Simulation summary

gas-phase addition MoO2(acac)2 + SiH4 → MoH(O)(SiH3O)(acac)2, acac: acetylacetonate / ωB97X-D3(BJ) / reaction entropy change ΔS at 298 K and a pressure of 1 bar: -150.6 J/(mol K) / ΔZPE of reaction: 13.7 kJ mol⁻¹
the gas-phase ligand exchange Zn(CH3)2 + AlCl3 → Zn(CH3)Cl + Al(CH3)Cl2 / ωB97X-D3(BJ) / reaction entropy change ΔS at 298 K and a pressure of 1 bar: 10.2 J/(mol K) / ΔZPE of reaction: 1.2 kJ mol⁻¹
gas-phase reaction Si(CH3)3(NHSi(CH3)3) + Si(OH)(OSiH3)3 → Si(CH3)3(OSi(OSiH3)3) + Si(CH3)3(NH2), second reactant: a molecular model of a lone silanol; surface modeled: silica / ωB97X-D3(BJ) / reaction entropy change ΔS at 298 K and a pressure of 1 bar: -11.3 J/(mol K) / ΔZPE of reaction: 1.6 kJ mol⁻¹
the gas-phase oxidative addition Ru(CO)4 + SiH2Cl2 → Ru(SiH2Cl)Cl(CO)4 / ωB97X-D3(BJ) / reaction entropy change ΔS at 298 K and a pressure of 1 bar: -177.5 J/(mol K) / ΔZPE of reaction: 5.9 kJ mol⁻¹
gas-phase ligand exchange Pt(MeCp)(CH3)3 + Al(CH3)2Cl → Pt(MeCp)(CH3)2Cl + Al(CH3)3 / ωB97X-D3(BJ) / reaction entropy change ΔS at 298 K and a pressure of 1 bar: -9.0 J/(mol K) / ΔZPE of reaction: -4.1 kJ mol⁻¹
gas-phase abstraction Ru(PhEt)(chd) + CH3 → Ru(cyclo[C(CHCH3)CHCHCHCHCH])(chd) + CH4, PhEt: ethylbenzene, chd: 1,3-cyclohexadiene / ωB97X-D3(BJ) / reaction entropy change ΔS at 298 K and a pressure of 1 bar: -1.7 J/(mol K) / ΔZPE of reaction: 2.7 kJ mol⁻¹
gas-phase ligand-exchange reaction MoOCl<sub>3</sub> + AlH(CH<sub>3</sub>)<sub>2</sub> → MoH(O)Cl<sub>2</sub> + Al(CH<sub>3</sub>)<sub>2</sub>Cl / ωB97X-D3(BJ) / reaction entropy change ΔS at 298 K and a pressure of 1 bar: -1.2 J/(mol K) / ΔZPE of reaction: 3.6 kJ mol⁻¹
gas-phase oxygen transfer Rh(acac) + N2O → RhO(acac) + N2, acac: acetylacetonate / ωB97X-D3(BJ) (remark: a ground state's spin is unsure) / reaction entropy change ΔS at 298 K and a pressure of 1 bar: -1.4 J/(mol K) / ΔZPE of reaction: -6.2 kJ mol⁻¹
H + Si(OCH<sub>3</sub>)<sub>4</sub> → H<sub>2</sub> + Si(OCH<sub>2</sub>)(OCH<sub>3</sub>)<sub>3</sub> (abstraction, gas phase) / ωB97X-D3(BJ) / reaction entropy change ΔS at 298 K and a pressure of 1 bar: 31.7 J/(mol K) / ΔZPE of reaction: -11.3 kJ mol⁻¹
gas-phase reaction NH3 + SiCl(OSiH3)3 → HCl + Si(NH2)(OSiH3)3, second reactant: a molecular model of a chloride; surface modeled: silica / ωB97X-D3(BJ) / reaction entropy change ΔS at 298 K and a pressure of 1 bar: -9.9 J/(mol K) / ΔZPE of reaction: -7.6 kJ mol⁻¹
gas-phase protolysis Ir(MeCp)(cod) + HI → Ir(cod)I + MeCpH, MeCpH: 1-methylcyclopentadiene, cod: 1,5-cyclooctadiene / ωB97X-D3(BJ) / reaction entropy change ΔS at 298 K and a pressure of 1 bar: 53.8 J/(mol K) / ΔZPE of reaction: 9.3 kJ mol⁻¹
gas-phase ligand-exchange reaction ScCl<sub>3</sub> + SiH<sub>2</sub>I<sub>2</sub> → ScCl<sub>2</sub>I + SiH<sub>2</sub>ClI / ωB97X-D3(BJ) / reaction entropy change ΔS at 298 K and a pressure of 1 bar: 13.2 J/(mol K) / ΔZPE of reaction: 1.0 kJ mol⁻¹
gas-phase ligand-exchange reaction BBr<sub>3</sub> + AlH<sub>3</sub> → BHBr<sub>2</sub> + AlH<sub>2</sub>Br / ωB97X-D3(BJ) / reaction entropy change ΔS at 298 K and a pressure of 1 bar: 24.3 J/(mol K) / ΔZPE of reaction: 9.3 kJ mol⁻¹
gas-phase addition reaction of MoO<sub>2</sub>Cl<sub>2</sub> with CH<sub>3</sub>OH giving MoO(CH<sub>3</sub>O)(OH)Cl<sub>2</sub> / ωB97X-D3(BJ) / reaction entropy change ΔS at 298 K and a pressure of 1 bar: -163.1 J/(mol K) / ΔZPE of reaction: 3.8 kJ mol⁻¹
the gas-phase ligand exchange SiH2Cl2 + Al(CH3)3 → SiHCl2CH3 + AlH(CH3)2 / ωB97X-D3(BJ) / reaction entropy change ΔS at 298 K and a pressure of 1 bar: 6.2 J/(mol K) / ΔZPE of reaction: -0.2 kJ mol⁻¹
TiF<sub>4</sub> + HI → TiF<sub>3</sub>I + HF (gas-phase protonolysis) / ωB97X-D3(BJ) / reaction entropy change ΔS at 298 K and a pressure of 1 bar: 9.2 J/(mol K) / ΔZPE of reaction: 6.4 kJ mol⁻¹
Ir(CH<sub>2</sub>CHCH<sub>2</sub>)(CO)<sub>3</sub> + N<sub>2</sub>H<sub>4</sub> → Ir(NH<sub>2</sub>NH)(CO)<sub>3</sub> + CH<sub>3</sub>CHCH<sub>2</sub> (gas-phase protonolysis) / ωB97X-D3(BJ) / reaction entropy change ΔS at 298 K and a pressure of 1 bar: 30.0 J/(mol K) / ΔZPE of reaction: -4.0 kJ mol⁻¹
the gas-phase protolysis IrCl(CO)3 + CH3OH → Ir(CH3O)(CO)3 + HCl / ωB97X-D3(BJ) / reaction entropy change ΔS at 298 K and a pressure of 1 bar: -13.3 J/(mol K) / ΔZPE of reaction: -10.8 kJ mol⁻¹
gas-phase reaction Al(CH3)3 + Si(NH2)4 → Al(NHSi(NH2)3)(CH3)2 + CH4, second reactant: a molecular model of an amino group; surface modeled: silicon nitride / ωB97X-D3(BJ) (remark: the new group bends back onto the metal, which a surface may not allow) / reaction entropy change ΔS at 298 K and a pressure of 1 bar: -32.5 J/(mol K) / ΔZPE of reaction: 3.2 kJ mol⁻¹
the gas-phase ligand exchange B(CH3)3 + AlCl3 → BCl(CH3)2 + Al(CH3)Cl2 / ωB97X-D3(BJ) / reaction entropy change ΔS at 298 K and a pressure of 1 bar: 25.4 J/(mol K) / ΔZPE of reaction: -1.7 kJ mol⁻¹
TiBr<sub>4</sub> + HI → TiBr<sub>3</sub>I + HBr (gas-phase protonolysis) / ωB97X-D3(BJ) / reaction entropy change ΔS at 298 K and a pressure of 1 bar: 9.6 J/(mol K) / ΔZPE of reaction: 1.3 kJ mol⁻¹
reaction RhCl(CO)<sub>2</sub>(g) + SiH<sub>4</sub>(g) → Rh(SiH<sub>3</sub>)(CO)<sub>2</sub>(g) + HCl(g) / ωB97X-D3(BJ) / reaction entropy change ΔS at 298 K and a pressure of 1 bar: 5.3 J/(mol K) / ΔZPE of reaction: -2.9 kJ mol⁻¹
gas-phase ligand exchange Nb((CH3)3CN)(N(CH3)2)3 + BH3 → NbH((CH3)3CN)(N(CH3)2)2 + BH2N(CH3)2 / ωB97X-D3(BJ) / reaction entropy change ΔS at 298 K and a pressure of 1 bar: 35.0 J/(mol K) / ΔZPE of reaction: 9.0 kJ mol⁻¹
gas-phase reaction Zr(N(CH3)2)4 + cyclo[NHSiH2NHSiH2] → Zr(cyclo[NSiH2NHSiH2])(N(CH3)2)3 + HN(CH3)2, second reactant: a molecular model of a silazane ring of two Si; surface modeled: silicon nitride / ωB97X-D3(BJ) (remark: a structure keeps a stray imaginary mode) / reaction entropy change ΔS at 298 K and a pressure of 1 bar: 4.7 J/(mol K) / ΔZPE of reaction: 6.0 kJ mol⁻¹
insertion reaction GeH<sub>4</sub> + SiCl<sub>2</sub> → GeH<sub>3</sub>SiHCl<sub>2</sub> in the gas phase / ωB97X-D3(BJ) / reaction entropy change ΔS at 298 K and a pressure of 1 bar: -135.5 J/(mol K) / ΔZPE of reaction: 9.2 kJ mol⁻¹
formation of IrCl2 and SiH3Cl from IrCl3 and SiH3 via gas-phase abstraction / ωB97X-D3(BJ) / reaction entropy change ΔS at 298 K and a pressure of 1 bar: -22.4 J/(mol K) / ΔZPE of reaction: 9.9 kJ mol⁻¹
gas-phase abstraction Ir(EtCp)(cod) + OH → Ir(cyclo[C(CHCH3)CHCHCHCH])(cod) + H2O, cod: 1,5-cyclooctadiene / ωB97X-D3(BJ) / reaction entropy change ΔS at 298 K and a pressure of 1 bar: 17.2 J/(mol K) / ΔZPE of reaction: -4.3 kJ mol⁻¹
gas-phase ligand-exchange reaction SnCl<sub>2</sub> + Al(CH<sub>3</sub>)<sub>3</sub> → Sn(CH<sub>3</sub>)Cl + Al(CH<sub>3</sub>)<sub>2</sub>Cl / ωB97X-D3(BJ) / reaction entropy change ΔS at 298 K and a pressure of 1 bar: 10.1 J/(mol K) / ΔZPE of reaction: 1.8 kJ mol⁻¹
the gas-phase ligand exchange RuF5 + AlH3 → RuHF4 + AlH2F / ωB97X-D3(BJ) / reaction entropy change ΔS at 298 K and a pressure of 1 bar: 15.9 J/(mol K) / ΔZPE of reaction: 5.3 kJ mol⁻¹
the gas-phase insertion NbH3Cp2 + SiH2 → NbH2(SiH3)Cp2 / ωB97X-D3(BJ) / reaction entropy change ΔS at 298 K and a pressure of 1 bar: -166.4 J/(mol K) / ΔZPE of reaction: 18.8 kJ mol⁻¹
the gas-phase reaction HF + Si(NH2)4 → NH3 + SiF(NH2)3, second reactant: a molecular model of an amino group; surface modeled: silicon nitride / ωB97X-D3(BJ) / reaction entropy change ΔS at 298 K and a pressure of 1 bar: 26.5 J/(mol K) / ΔZPE of reaction: 2.1 kJ mol⁻¹
gas-phase reaction Ru(C6H6) + Si(OH)4 → RuH(OSi(OH)3)(C6H6), second reactant: a molecular model of a silanol, in a model with no Si-H; surface modeled: silica / ωB97X-D3(BJ) (ωB97X-V for some structures) / reaction entropy change ΔS at 298 K and a pressure of 1 bar: -171.7 J/(mol K) / ΔZPE of reaction: 2.7 kJ mol⁻¹